DFT results

| compound | system | theory | remark | result |
|---|---|---|---|---|
| dried a-SiO₂ slab with a free OH coverage of 1.4 nm⁻² and strained Si exposed at the surface | Cl atom (in Cl5Ta; bonded to Ta, and to Si of the surface) of reacted TaCl5 (inserted into a surface Si-O bond), coverage 0.69 per nm² | r²SCAN ΔSCF on r²SCAN+rVV10 geometries | not checked against measurements; one small patch, and a learned potential made the glass; the surface is metastable, as it has a lower form; other products may be lower | core-level Cl 2p3/2 binding-energy shift (relative to Cl bonded to Ta in gaseous TaCl5, the mean over its unlike such atoms) 0.17 eV; initial-state part of the Cl 2p3/2 shift (relative to Cl bonded to Ta in gaseous TaCl5, the mean over its unlike such atoms) 0.51 eV; final-state (screening) part of the Cl 2p3/2 shift (relative to Cl bonded to Ta in gaseous TaCl5, the mean over its unlike such atoms) -0.34 eV |
| O-precovered Ru(0001) (0.25 ML, hcp sites, 2×2) | Cl atom (bonded to Si, and to Ru of the surface) of intact adsorbed SiCl2, coverage 0.99 per nm² | PBEsol ΔSCF on r²SCAN+rVV10 geometries | not checked against measurements; a bond of the surface opens | core-level Cl 2p3/2 binding-energy shift (relative to Cl bonded to Si in gaseous SiCl2, after adding the adsorbate-free surface's work function) -2.04 eV |